Computed values

- the reaction 82/5 CuAl(s) + Cu(dmap)2(g) → 29/15 Cu9Al4(s) + 2/3 Al2O3(s) + 4/3 Al4C3(s) + 2 AlN(s) + 6 CH4(g), dmap: 1-dimethylamino-2-propoxide: optB88-vdW//rev-vdW-DF2 (remark: this method missed its lab check, putting depositions too far uphill) electronic contribution to the reaction energy -17.95 eV, Gibbs reaction energy at 200 °C, all gases at 1 bar each -21.49 eV, Gibbs reaction energy at 300 °C, all gases at 1 bar each -22.09 eV, Gibbs reaction energy at 400 °C, all gases at 1 bar each -22.69 eV
- bare Co(0001), surface Co atom (bonded to 9 Co, and to C and Ga of the adsorbate; 0.2 Å above the adsorbate-free surface's top heavy atom) beside intact adsorbed GaMe3, coverage 1.19 per nm²: r2SCAN ΔSCF on r2SCAN+rVV10 geometries (remark: its lab check passed, but had no case like this; at best metastable, as a reacted form is lower; about the mean of a spin-split line) cobalt 2p3/2 core-electron binding energy shift (ΔCEBE) from the same level in the substrate -0.13 eV, initial-state contribution to the substrate-referenced cobalt 2p3/2 binding-energy shift -0.21 eV, final-state contribution to the Co 2p3/2 core-level shift relative to the substrate peak 0.08 eV
- rutile GeO2 (P42/mnm), Tc on Ge's site, in its lowest form at each charge: HSE (remark: the supercell may bias an open shell's anisotropy; not checked against measurements) sensitivity of the defect formation energy to biaxial tensile strain in the (001) plane, charge state +1, electron chemical potential at the VBM -55 meV/%, dE^f/dε under [100] uniaxial tension, charge state +1, E<sub>F</sub> = E<sub>V</sub> -15 meV/%
- gaseous ZrCl3(hmds), name: (bis(trimethylsilyl)amido)trichlorozirconium: binary-encounter-Bethe (BEB) theory on G0W0 levels//ωB97X-D3(BJ) (remark: not checked against measurements) total electron-impact ionization cross section at 70 eV 42.2 Å², total electron-impact ionization cross section at 100 eV 40.4 Å², total electron-impact ionization cross section at 200 eV 31.3 Å², total electron-impact ionization cross section at 500 eV 18.0 Å², total electron-impact ionization cross section at 1000 eV 10.8 Å²
- SiH3(NiPr2) adsorbed on bare wurtzite ZnO(10-10), coverage 0.75 per nm², reacted: split into SiC6H16N (on O and Zn) and H (on Zn), 1 Si-H bond opened: ωB97M-V//r2SCAN+rVV10 (remark: not checked against measurements; other products may be lower) ΔE<sub>ads</sub>, reactive, from the gas phase (exothermic < 0) -2.70 eV
- clean m-ZrO<sub>2</sub>(001), C atom (in CH3O; bonded to 3 H and O) of reacted MeOH (split into CH3O (on Zr) and H (on O)), adsorbed at a surface density of 0.93 × 10¹⁴ per cm²: HSE06 ΔSCF on r2SCAN+rVV10 geometries (remark: not checked against measurements; the surface is metastable, as it has a lower form; other products may be lower) C 1s XPS chemical shift from C bound to 3 H and one O in gaseous methanol -0.78 eV
- otherwise hydrogen-terminated diamond (110), reaction PH2* → PH* + H* (decomposition of an adsorbed fragment; the group's H moves to a surface C atom that is bonded to its site) at two bonded surface atoms (C-PH2 and bare C), 1.07 nm² supercell: HSE06-D3(BJ)//r2SCAN+rVV10 with a ωB97M-V cluster correction (remark: r2SCAN+rVV10 missed its lab check on barriers) activation energy E<sub>a</sub> 0.84 eV, E<sub>a</sub>,rev 1.61 eV
- bixbyite In<sub>2</sub>O<sub>3</sub> (No. 206), Hf-on-In substitution complexed with a Mg-on-In substitution, charge +1, spin 1/2, on the In site with 6 O at a mean 2.18 Å and the In site with 6 O at a mean 2.19 Å, about C1 symmetry, nucleus: O with 4 In at 2.13 to 2.32 Å, 2.66 Å from the atom with the most spin: HSE Fermi contact hyperfine coupling a<sub>iso</sub> of ¹⁷O -16.7 MHz, ¹⁷O dipolar hyperfine coupling T (A∥ = a<sub>iso</sub> + 2T) -20.2 MHz, nuclear quadrupole coupling constant of ¹⁷O -1.80 MHz, quadrupole asymmetry parameter 0.44, N↑ − N↓ in the atom's Voronoi cell 0.115 electrons, local s-channel spin population (PAW-sphere projection) 0.003 electrons
- reaction MoO<sub>2</sub>Br<sub>2</sub>* → MoOBr<sub>2</sub>* + O* on Si-terminated tetragonal MoSi<sub>2</sub>(112) precovered with 4.0 N(CH<sub>3</sub>)<sub>2</sub> per nm², surface cell area 1.24 nm²: RPBE//rev-vdW-DF2 (remark: the surface itself rearranges) change in transition-state energy from the clean surface, with both energies relative to the gas 1.52 eV
- Ti5Si3 (P63/mcm), V on Si's site: r²SCAN atomic magnetic moment of vanadium 0.58 μ_B, trace of the relaxation volume tensor 3.0 Å³, minimum V-Ti distance 2.60 angstrom, minimum V-Si distance 2.80 angstrom
- pristine rutile TiO<sub>2</sub>(110), Cl atom (in Cl3Ti; bonded to Ti) of the adsorbed product of the step TiCl4 → TiCl3* + Cl*, adsorbed at a surface density of 0.87 × 10¹⁴ per cm²: r2SCAN+rVV10 (remark: the product may have lower forms) d(Cl–Ti) 2.18 angstrom, vertical position with respect to the top non-H surface atom prior to adsorption 2.9 angstrom
- wurtzite AlN (P63mc), Pd on Al's site, charge -1, spin 1, about Cs symmetry, nucleus: Al with 4 N at 1.81 to 1.90 Å, 3.16 Å from the atom with the most spin, mean of 2 alike: HSE (remark: the isotropic part lacks core polarization) ²⁷Al principal hyperfine constant A<sub>ii</sub> (smallest in magnitude) 1.64 MHz, intermediate-magnitude principal component of A(²⁷Al) 1.82 MHz, principal ²⁷Al hyperfine coupling of largest magnitude 3.56 MHz
- In-Ga-Zn oxide (amorphous, 1:3:6 metal atomic ratio), Zn atom (bonded to 4 O; to 5 O without the defect; 3.52 Å from the defect) at an O vacancy holding one H (charge +1; as H on metal; the missing O was bonded to 1 Ga and 3 Zn; nearest metals Zn at 1.6 Å, Ga at 2.3 Å, Zn at 2.5 Å, Ga at 3.0 Å and Zn at 3.2 Å): r²SCAN (remark: not checked against measurements; a learned potential made the glass; without the cell's charged background, about 0.2 eV higher per unit of positive charge; with the core hole its sign may differ) Zn 1s binding energy shift without final-state effects, relative to the Zn average in the defect-free film 0.19 eV, ΔE<sub>B</sub>(Zn 1s, initial state) with respect to the same site in the defect-free cell 0.08 eV
- reactant complex of the gas-phase ligand exchange MoH2(EtCp)2 + AlH3 → MoH3(EtCp) + AlH2(EtCp), singlet state: ωB97M-V//ωB97X-D3(BJ) (remark: not checked against measurements) enthalpy change from the free reactants at 298 K -100.3 kJ mol⁻¹
- In-Ga-Zn oxide (amorphous, 10:1:1 metal atomic ratio), In atom (bonded to 6 O; 3.86 Å from the defect) at interstitial H (charge -1; as H on metal; nearest metals In at 1.8 Å, In at 2.8 Å, Zn at 2.9 Å, Ga at 3.2 Å and In at 3.2 Å): LAK on r2SCAN geometries (remark: such values missed their lab check, which had only other elements; a learned potential made the glass; usually not the lowest form at this charge; includes a lasting rearrangement of the glass; the sign means little, as η is near 1) ¹¹⁵In NQCC (C_Q) -212 MHz
- Si,Ti-codoped polar orthorhombic ZrO<sub>2</sub> (Pca2₁) with 3.12% Si and 3.12% Ti on the cation sites, at zero stress, single quasirandom Zr<sub>30</sub>SiTiO<sub>64</sub> supercell without domain walls, tensor axes: 1 long axis, 3 along P (P = 0 in fluorite): r2SCAN+rVV10 (remark: not checked against measurements; the polar phase is strongly distorted; functionals disagree widely) piezoelectric tensor element e33 -2.39 C m⁻²